Relaxed structures from a DFT study of interstitial H in amorphous In-Al-Zn oxide (In:Al:Zn = 3:1:2)

They can include metastable forms and reference structures, such as a clean host or a free molecule. Learned potentials proposed many of the starting structures, and made any amorphous part.

A periodic cell (Al11In33O88Zn22), relaxed in r2SCAN:
154
Lattice="12.4592 0 0 0 12.4592 0 0 0 12.4592" pbc="T T T"
In 2.737 0.264 0.044
In 5.875 10.633 0.034
O 7.646 12.178 0.134
Zn 12.101 9.819 0.244
Zn 8.888 10.61 0.219
O 4.861 0.036 0.312
Zn 10.569 6.962 0.294
In 4.657 3.755 0.412
O 1.889 10.886 0.532
Zn 11.904 12.39 0.597
Al 0.304 4.879 0.745
O 11.04 5.137 0.682
Zn 8.755 1.143 1.047
O 5.908 2.167 1.002
O 0.38 3.147 1.102
O 8.566 3.789 1.341
O 8.716 7.013 1.256
O 11.302 8.4 1.3
O 1.035 6.134 1.64
O 2.67 8.781 1.655
O 10.546 0.799 1.779
In 3.007 6.748 1.768
Al 5.768 0.58 1.922
O 1.807 0.873 1.905
Zn 2.196 2.8 1.891
O 3.32 4.372 1.854
O 5.933 5.138 1.908
O 12.117 10.969 1.994
O 9.014 10.259 2.156
O 5.902 11.181 2.211
Zn 7.002 3.241 2.263
In 9.981 4.819 2.479
Zn 0.078 7.463 2.527
In 1.574 10.306 2.633
O 7.519 1.046 2.695
In 9.861 8.428 2.829
In 12.115 1.896 2.851
In 7.155 6.576 2.866
O 6.009 8.288 2.945
O 4.534 0.844 3.199
In 7.216 9.993 3.347
In 10.476 11.518 3.255
O 10.877 6.609 3.437
In 4.663 4.888 3.595
O 11.07 3.502 3.692
O 3.644 6.796 3.718
Zn 2.545 0.76 3.785
O 1.449 2.5 3.83
O 0.93 8.613 3.758
Zn 4.595 11.343 3.758
O 8.495 5.236 3.949
O 6.216 3.253 3.964
O 2.677 11.198 4.177
O 8.342 8.117 4.279
O 11.693 0.413 4.361
Al 7.871 0.747 4.412
O 1.407 5.357 4.423
O 10.624 9.725 4.461
O 8.531 11.534 4.518
Zn 12.057 5.656 4.698
Al 1.944 3.793 4.889
O 5.944 5.954 4.896
Zn 2.026 7.244 4.891
In 5.048 8.035 4.903
O 5.698 10.176 4.933
O 3.685 3.741 4.97
In 4.939 2.027 5.108
O 6.372 0.526 5.267
Zn 12.199 8.944 5.274
O 8.76 2.041 5.388
In 7.57 3.891 5.393
Zn 10.681 3.14 5.542
In 9.187 6.598 5.573
O 3.304 0.898 5.713
O 3.156 8.627 5.881
O 10.746 5.118 6.046
O 0.27 7.242 6.019
In 9.235 10.064 6.09
O 0.433 10.412 6.315
In 2.607 10.739 6.375
In 12.006 12.392 6.36
O 1.481 3.435 6.538
In 6.129 11.461 6.618
O 5.979 3.253 6.727
O 7.913 5.428 6.785
O 9.778 8.179 6.88
O 10.103 11.771 6.949
In 5.413 5.386 6.977
O 5.474 7.534 6.996
O 11.182 2.019 7.083
In 2.462 1.733 7.381
O 3.29 5.844 7.373
O 1.336 0.023 7.498
In 9.209 1.181 7.47
O 7.472 10.034 7.495
O 4.314 11.339 7.522
In 11.911 6.23 7.58
Al 2.208 4.521 7.797
O 7.284 0.395 7.927
In 3.389 7.892 7.916
Zn 0.417 9.772 8.173
Zn 6.603 8.321 8.35
Zn 6.527 2.337 8.373
O 3.361 3.299 8.401
O 2.357 9.705 8.418
Zn 12.105 3.075 8.485
O 0.616 4.819 8.527
O 8.527 2.907 8.675
In 8.304 5.103 8.839
O 10.245 5.902 8.807
O 12.052 8.15 8.809
O 6.184 5.097 8.959
In 9.896 8.07 9.015
O 1.134 2.07 9.34
O 4.853 8.684 9.297
In 7.83 11.278 9.266
O 12.082 11.09 9.393
O 7.958 7.451 9.518
In 4.122 10.71 9.549
O 9.597 0.239 9.69
O 9.452 9.999 9.716
In 1.087 12.456 9.694
O 1.905 6.927 9.793
O 5.499 1.985 9.929
Zn 3.725 2.685 10.168
Al 10.563 11.281 10.19
Zn 9.624 2.138 10.253
O 11.245 3.248 10.37
Al 0.416 7.732 10.354
O 6.085 11.399 10.372
O 2.997 12.251 10.371
Zn 10.802 5.136 10.629
Al 5.615 5.207 10.579
O 3.909 4.803 10.859
O 11.365 7.005 11.013
O 8.763 5.185 11.099
Al 2.486 5.859 11.059
Zn 4.609 7.981 11.101
In 0.742 2.736 11.356
O 5.91 6.693 11.44
In 6.397 1.046 11.473
O 0.95 8.918 11.54
O 1.143 4.85 11.634
O 0.518 0.675 11.687
O 8.376 2.18 11.727
O 6.371 4.08 11.68
In 7.814 7.326 11.713
O 4.065 9.736 11.7
O 2.987 2.41 11.978
O 10.691 11.059 11.953
Al 8.069 3.89 12.114
O 3.121 7.102 12.155
O 7.482 9.327 12.179
Al 2.483 9.288 12.439
